DFT results

- ordered BeZnS₁.₇₅Se₀.₂₅ [P3m1, No. 156]: PET-OMat-S (machine-learned potential) (remark: without LO-TO splitting) ω_max(Γ) 600 1/cm
- cubic O₄Ru: rev-vdW-DF2 atomic volume 15.3 Å³/atom